Calculated properties

RPBE gives Mo substituting for W at the coincidence interface of tetragonal WSi2(110) with Ti-terminated TiN(111) (one solute per 0.71 nm² of interface, lattice-matched at 4:9 surface cells with a 0.2° twist, mismatch strain of 1.2% and 0.4% taken up by TiN) (remark: not checked against measurements; an idealized interface, with no sites tried inside the TiN) an E_seg at the most stable segregation site, relative to a substitutional site in bulk WSi2 (negative if bound) of -0.06 eV. r2SCAN gives the vacancy-Hf pair (V_N–Hf_Al) in wurtzite aluminum nitride (P63mc) (overall spin moment 1 μB when the defect charge is +1, 2 μB when it is 0) a ΔQ in the one-dimensional configuration coordinate diagram (+1/0) of 1.49 amu^½ Å and a peak atomic displacement for the +1/0 charge-state pair of 0.10 Å. r2SCAN+rVV10 on rescaled rev-vdW-DF2 geometries predicts that Mo in place of one Si atom 4.5 Å below the Mo/Si-terminated tetragonal MoSi2(110) surface (remark: the same calculation in rev-vdW-DF2 missed its lab check on pure metals) has an energy to replace one silicon atom with molybdenum using the elemental solids as reservoirs of 3.31 eV. TASK gives Si substituting for Ga near the a-SiO2/a-InGaZnO4 interface (6.2 Å deep in the a-InGaZnO4 layer measured from interface 2, bonded to 5 O) (remark: one site in one model; shallow levels aren't counted) a stable defect charge from VBM to CBM of amorphous InGaZnO4 of 1 e. r2SCAN+rVV10 on rev-vdW-DF2 geometries gives an ordered monolayer of the sulfonic acid C12H26O3S (R-SO3H → RSO3* + H*, R = dodecyl, H* on a surface anion) on bare (001)-oriented monoclinic ZrO2 surface (surface density 3.73 molecules per nm², 1 in each cell) (remark: not checked against measurements; the surface may rebuild to a lower form) an average reaction energy per adsorbate (uncoated surface and gas as reference, negative = favourable) of -3.99 eV. r2SCAN gives Au diffusion via vacancies in cubic niobium carbide (Fm-3m) (occupying the Nb lattice site, associated with a missing Nb atom) (remark: not checked against measurements; the host rearranges differently round the pair and the lone vacancy) an impurity–vacancy binding energy (positive if attractive) of 1.09 eV. r2SCAN predicts that the C-C pair (C_Si–C_Si) in β-silicon nitride (μ_tot(q = -1) = 1 μB, μ_tot(q = -2) = 0 μB, q = -2 in a metastable atomic configuration) (remark: one charge is never the lowest (negative U); such barriers missed their lab check, and real ones can be far lower) has a classical thermal barrier for electron capture from the 1D configuration-coordinate model, starting charge state -1 of 0.08 eV and a Marcus activation energy for electron capture by the defect in charge state -1 of 0.02 eV. r2SCAN with semicore states predicts that an O atom (bonded to 4 In at 2.09 to 2.39 Å) in amorphous In2O3 (defect-free, quenched sample 5) (remark: such values missed their lab check; a learned potential made the glass) has a C_Q (e²qQ/h) of ¹⁷O of 3.70 MHz. r2SCAN predicts that an O atom (bonded to 1 Ga and 3 Zn; 3.21 Å from the defect) at an O vacancy (charge +2; the missing O was bonded to 1 In, 1 Ga and 2 Zn; nearest metals Ga at 1.9 Å, Zn at 2.3 Å, Zn at 2.3 Å, In at 2.8 Å and Zn at 3.4 Å) in amorphous phase of In-Ga-Zn-O with 1:3:2 cation stoichiometry (remark: not checked against measurements; a learned potential made the glass; without the cell's charged background, about 0.2 eV higher per unit of positive charge; with the core hole its sign may differ) has an initial-state oxygen 1s core-electron binding energy minus its mean value in the film without defects of 0.55 eV and an initial-state contribution to the O 1s binding energy shift, referenced to the same atom with no defect present of -0.04 eV. LAK ΔSCF on r2SCAN geometries predicts that a Hf atom (bonded to 5 O at 1.97 to 2.30 Å and 1 B at 2.58 Å; bonded to the added B; 2.6 Å into the monoclinic HfO2(001) from the electrode's outer plane) at interstitial B (0.6 Å outside the electrode's outer plane) in a stack of m-HfO2(001) between two Ti3AlC(001) contacts (remark: atoms' shifts narrowly missed their lab check; one small model of the interface; the stack's own moments are left out; without the defect, a final state screened by an electron from the metal, up to 1 eV under the poorly screened one; a final state screened by an electron from the metal, up to 1 eV under the poorly screened one; the frozen core made Hf's shifts 21% too large in test molecules) has a XPS binding-energy shift of Hf 4f from the same atom's defect-free value of 0.18 eV. DD-r2SCAN predicts that an O interstitial in zincite (zinc oxide) (overall spin moment 1 μB when the defect charge is +1, 0 μB when it is 0) (remark: such barriers missed their lab check, and real ones can be far lower) has a classical thermal barrier for electron capture from the 1D configuration-coordinate model, starting charge state +1 of 0.14 eV, a Marcus activation energy for electron capture by the defect in charge state +1 of 0.25 eV, a classical barrier for hole capture at charge state 0 (configuration-coordinate diagram) of 0.00 eV and a Marcus activation energy for hole capture by the defect in charge state 0 of 0.01 eV. r2SCAN predicts that N dopant at the fcc-Cu Σ19[1-10](331) STGB (most stable interstitial segregation site, A = 1.11 nm² per solute atom) (remark: this method missed its lab check) has an energy of the segregated solute minus that of the solute on an interstitial site in bulk Cu of -0.70 eV. r2SCAN+rVV10 predicts that the band of the Si-O stretch of OH bonded to Si (mixed with the bend of OH bonded to Si; motion of the slab's own bonds; the 3rd highest in wavenumber of 3 such; one mode per cell) at the reacting site after the step O-HfBr3* + H → O-HfBr2* + HBr (earlier: HfBr4 binds at O-H and loses Br as HBr) on hydroxylated α-cristobalite SiO2(101) (single silanols, 4.9 OH/nm²) (cell covering 1.6 square nanometres) (remark: not checked against measurements; the product may have lower forms; less sure, as it couples to atoms that were held) has an absolute IR intensity A per cell (E-field perpendicular to the surface) of 22 km/mol. transition-state theory with Eckart tunneling on CCSD(T)//ωB97X-D3(BJ) gives the protonolysis reaction MoO2Br2(g) + CH3CH2OH(g) → MoO2(CH3CH2O)Br(g) + HBr(g) (remark: the same calculation in ωB97M-V missed its lab check on rates; its basis overbinds saddles with such heavy atoms, so the barrier is probably too low) a base-10 logarithm of the limiting high-pressure rate constant k_∞ in cm³ molecule⁻¹ s⁻¹ at 100 °C of -18.7, a base-10 logarithm of the limiting high-pressure rate constant k_∞ in cm³ molecule⁻¹ s⁻¹ at 200 °C of -18.0, a base-10 logarithm of the limiting high-pressure rate constant k_∞ in cm³ molecule⁻¹ s⁻¹ at 300 °C of -17.4 and a base-10 logarithm of the limiting high-pressure rate constant k_∞ in cm³ molecule⁻¹ s⁻¹ at 400 °C of -17.0. PBEsol predicts that In_3 on NH-terminated TiN(111), NH filling every site of the next N layer (most stable cluster geometry obtained, surface reaction not included) (remark: the same calculation in r2SCAN+rVV10 missed its lab check; an idealized termination) has an E_b/n relative to isolated adatoms (positive = attractive) of -0.19 eV, an E_(N−1) + E_1 − E_N (adsorbed clusters and isolated adatom) of -0.36 eV and a binding energy per atom relative to free atoms (positive = bound) of 1.91 eV. DD-PBE0 on HSE06 geometries predicts that the Al-Al pair (Al_La–Al_La) in hexagonal lanthanum oxide (charge +1, spin 1/2, about C1 symmetry, nucleus: La with 7 O at 2.35 to 2.88 Å, 2.75 Å from the atom with the most spin, mean of 2 alike) has a site spin magnetisation (Voronoi-cell integration) of -0.004 electrons. HSE06 gives a Ga dangling bond (backed by three N) with Ge in place of the Ga near the interface of HfO2 on GaN(0001) (HfO2/GaN interface 1, gallium-polar (0001) orientation of the GaN, 0.7 Å into the GaN) (remark: one site in one model; shallow levels aren't counted) a lowest-energy charge state with the Fermi level at the GaN valence band edge of 2 e and a stable charge state for the Fermi level at the GaN conduction band minimum of 0.00 e. HSE06 gives the S-S pair (S_C–S_C) in cubic carbon (Fd-3m) (charge -1, spin 1/2, about Cs symmetry, nucleus: C with 2 C at 1.48 Å and 2 S at 1.66 to 1.92 Å, 1.66 Å from the atom with the most spin, mean of 2 alike) a ¹³C hyperfine A-tensor eigenvalue closest to zero of 10.8 MHz, a ¹³C hyperfine principal value A_2 (intermediate in magnitude) of 11.1 MHz, a principal ¹³C hyperfine coupling constant of largest magnitude of 44.9 MHz and a core spin-polarisation contribution to the ¹³C Fermi contact term of -12.3 MHz. ωB97M(2) with measured sublimation enthalpies predicts that the reaction Ni(dmap)2(g) + 2 SiH4(g) → Ni(s) + 2 SiH3OCH(CH2N(CH3)2)(CH3)(g) + H2(g) (dmap: 1-dimethylamino-2-propoxide) (remark: the same calculation in ωB97M-V missed its lab check) has a 298 K reaction enthalpy of -1.39 eV. r2SCAN predicts that a Zn atom (bonded to 4 O; 2.33 Å from the defect) at interstitial H (charge -1; as a hydroxyl; nearest metals Zn at 2.3 Å, Ga at 2.4 Å, Ga at 2.5 Å, Zn at 2.6 Å and Ga at 3.3 Å) in gallium zinc oxide (amorphous, 2 Ga per 1 Zn) (remark: not checked against measurements; a learned potential made the glass; it may ionize in a larger cell; metals trap two of the electrons; without the cell's charged background, about 0.2 eV higher per unit of positive charge; with the core hole its sign may differ) has an initial-state zinc 1s core-electron binding energy minus its mean value in the film without defects of 0.07 eV and an initial-state contribution to the Zn 1s binding energy shift, referenced to the same atom with no defect present of -0.34 eV. ωB97M-V/C-PCM//B3LYP-D4 predicts that the reaction of H3O⁺(aq) with the InN model cluster In(OH)2(H2O)-NH2 that hydrolyzes the In–N bond (3 additional explicit water molecules, 1 M etchant, hydrolysis) (remark: this method missed its lab check; the metal has fewer neighbors than in many solids, so may react far more easily than its film; the metal may hold too few waters; ωB97M-V's barriers on metals are below measured ones) has a Gibbs free energy barrier at 25 °C (largest rise from the reactants or any preceding minimum) of 64.0 kJ/mol and a log10 of the per-bond transition state theory rate in s⁻¹ at 25 °C in 1 M etchant of 1.6. r2SCAN-D4/SMD//B3LYP-D4 with no outer waters gives the aqueous conversion of [Ni(C10H13N2O8)]⁻ (distorted octahedral, triplet, ligand bound by 2 amine N and 4 carboxyl O, protonated at carboxyl O) to [Ni(C10H13N2O8)(H2O)]⁻ (octahedral, triplet, ligand bound by 2 amine N and 3 carboxyl O, protonated at carboxyl O) (balanced by liquid water; ligand, in any protonation state: ethylenediaminetetraacetate) (remark: not checked against measurements) a standard ΔG at 25 °C of 3.0 kJ/mol. RPBE//rev-vdW-DF2 predicts that the reaction Ta(NH2)Cp(CO)3* → TaCp(CO)3* + NH2* on N-terminated ε-TaN(10-11) (remark: this method puts whole depositions too far uphill) has an energy change of the surface reaction, each species adsorbed on its own of -1.77 eV. HISS gives interstitial O in amorphous In-Ga-Zn oxide (In:Ga:Zn = 2:1:2) (at a site where it rests at charge 0 as a peroxide ion, with O bonded to Ga at 1.97 Å, In at 2.24 Å, and O bonded to Zn at 1.98 Å, Zn at 2.00 Å, Zn at 2.43 Å) (remark: a learned potential made the glass; not checked against measurements, and a related check on crystals missed; a single hole may be bound too weakly; one site in one model; includes a lasting rearrangement of the glass) an E_CBM - E(0/-) of 0.81 eV and an E(0/-) - E_VBM of 2.33 eV. RPBE on r2SCAN geometries gives Pt diffusion via vacancies in orthorhombic titanium disilicide (Cmcm) (on the Ti site, paired with a V_Ti, axes a < c < b, rich limits from the pure elements or spontaneous vacancy formation, competing phases ignored) (remark: the same calculation in r2SCAN missed its lab check; diffusion in real samples may be far faster) an activation energy for diffusion including vacancy formation in the titanium-rich limit of 5.82 eV and an activation energy for diffusion including vacancy formation in the silicon-rich limit of 4.44 eV. HSE06 on r2SCAN geometries gives a Ga atom (bonded to 4 O; 2.38 Å from the defect) at an O vacancy (charge +2; the missing O was bonded to 3 Ga; nearest metals Ga at 1.8 Å, Ga at 2.0 Å, Ga at 2.4 Å, Ga at 3.2 Å and Ga at 3.2 Å) in amorphous Ga-Zn oxide (Ga:Zn = 5:1) (remark: such values missed their lab check; a learned potential made the glass; the sign means little, as η is near 1) a quadrupole interaction constant C_Q of the ⁷¹Ga nucleus of -15.4 MHz. r2SCAN-D4/SMD//B3LYP-D4 with no outer waters gives the aqueous conversion of [WO2(C4H4O5)(OH)]⁻ (distorted octahedral, singlet, ligand bound by 1 alcohol O and 2 carboxyl O, protonated at carboxyl O) to [WO(C4H3O5)(OH)2]⁻ (octahedral, singlet, ligand bound by 1 alcohol O and 2 carboxyl O) (balanced by liquid water; ligand, in any protonation state: L-malate) (remark: not checked against measurements) a standard ΔG at 25 °C of -0.1 kJ/mol. HSE06 gives Sc on Si's site next to Sc on Si's site in 4H-SiC (P63mc) (4H polytype, charge -1, spin 1/2, on the quasi-cubic site of Si and the quasi-cubic site of Si, about C1 symmetry, nucleus: Sc with 4 C at 2.09 to 2.13 Å, part of the defect, 2.12 Å from the atom with the most spin) a site spin magnetisation (Voronoi-cell integration) of 0.043 electrons, an integrated s spin density inside the atomic PAW sphere of 0.002 electrons, a l = 1 component of the spin population in the atom's PAW sphere of 0.011 electrons and an integrated d spin density inside the atomic PAW sphere of 0.043 electrons. transition-state theory with Eckart tunneling on ωB97M-V//ωB97X-D3(BJ) gives the gas-phase ligand exchange TiH3F + SiH4 → TiH4 + SiH3F (remark: not checked against measurements) a base-10 logarithm of the limiting high-pressure rate constant k_∞ in cm³ molecule⁻¹ s⁻¹ at 100 °C of -26.4, a base-10 logarithm of the limiting high-pressure rate constant k_∞ in cm³ molecule⁻¹ s⁻¹ at 200 °C of -23.3, a base-10 logarithm of the limiting high-pressure rate constant k_∞ in cm³ molecule⁻¹ s⁻¹ at 300 °C of -21.3 and a base-10 logarithm of the limiting high-pressure rate constant k_∞ in cm³ molecule⁻¹ s⁻¹ at 400 °C of -19.8. LAK on r2SCAN geometries predicts that an O atom (bonded to 1 In and 3 Ga; 2.51 Å from the defect) at an O vacancy holding two H (charge 0; as two H on metals; the missing O was bonded to 2 In and 2 Ga; nearest metals Ga at 2.2 Å, Ga at 2.2 Å, In at 2.3 Å, In at 2.8 Å and In at 3.4 Å) in indium gallium oxide (amorphous, 1 In per 1 Ga) (remark: such values missed their lab check; a learned potential made the glass) has a C_Q (e²qQ/h) of ¹⁷O of 2.21 MHz. r2SCAN gives threefold-coordinated Ge atom bonded to two Ge and one O, close to the Al2O3/Ge(001) interface (0.3 Å into the Ge from interface 2, the lower (001) face of Ge against Al2O3, total charge 0, reaction: Ge• + H2 → Ge-H + H) (remark: one path at one site in one model; an end point may not be fully relaxed; not checked against measurements) an energy of the separated products relative to the separated reactants of 1.76 eV. HSE06 gives a Co-on-Hf substitution in ordered Hf0.5Zr0.5O2 (Pc) (polar orthorhombic phase, Hf and Zr in alternate (001) planes, charge -3, spin 1, about C1 symmetry, nucleus: O with 2 Zr at 2.09 to 2.14 Å and 1 Hf at 2.16 Å, 2.42 Å from the atom with the most spin) a l = 1 component of the spin population in the atom's PAW sphere of 0.006 electrons.